DFT results

compound, space group, theory, theoretical least direct gap [eV], theoretical band gap with spin-orbit coupling [eV], energy above competing phases [meV/atom]
(NH4)6Tl3Mg8RuF27, P1, hybrid DFT (HSE06), 4.22, 4.05, 41